DFT results

Calculations on Nb4SnAuC2 (C2/m) with PET-OMat-S (machine-learned potential) yield a formation enthalpy of -0.48 eV per atom.
Calculations on a (001)-oriented surface of Ag8Cu (P-1) (18.3 Å thick film) with DFT (r2SCAN) yield a surface energy per unit area of 1.08 J m-2.